First-principles data

## CdZnSe2 in P3m1, (11-20) surface, 4.2 Å film
PBE results
VBM depth below vacuum: 5.98 eV

## Cu4KS3 in #123, Se_S center (4-fold site), 1 of 12 replaced
r2SCAN results
substitution energy: 0.25 eV

## V3Si4As2(001) surface in #21, 6.4 Å thick film
LDA results
remark: doubtful: it includes the strain energy of another functional's geometry
surface energy σ: 2.23 J/m²

## GaInPAs(11-20) surface in #160, 10.4 Å thick film
r²SCAN+D3(BJ) results
surface energy σ: 0.85 J/m²

## Ga2AlN3 in P3m1, C substituting for N (next to 3 Al and 1 Ga), 1 in 12
PBE+D3 results
substitution energy: 4.19 eV

## Ga3InSe4 in #156, neutral V_Se center (site 4 of 4), vs. pure elements, 32 atoms/cell
rev-vdW-DF2 results
remark: doubtful: it includes the strain energy of another functional's geometry
defect formation energy: 2.85 eV

## Ag6TlKSe4 in #8
MACE-MPA-0 (machine-learned potential) results
formation energy per atom: -0.31 eV atom⁻¹

## Cd2STe in #156, neutral V_S center, (0001) biaxial strain ε = -0.75% (indexed on the ordered crystal's axes), 36 atoms per cell
PBEsol results
mean outward relaxation of the nearest neighbours around the defect: -0.270 Å
largest displacement of a host atom: 1.039 Å

## δ-GaSe in #186, sheet, 2 monolayers
MACE-MPA-0+D3(BJ) (machine-learned potential) results
cleavage energy: 0.34 J/m²

## V2Hf2CN3 in #12
PBEsol results
DOS within ~0.2 eV of EF: 0.495 states/eV per atom

## hcp Ni in P63/mmc, (0001) surface, 6.1 Å film
PBEsol results
remark: doubtful
net spin moment: 0.67 μB per atom

## TaVN2 in Imm2, (100) surface, 4.3 Å film
PBEsol results
DOS within ~0.2 eV of EF: 1.004 states/eV per atom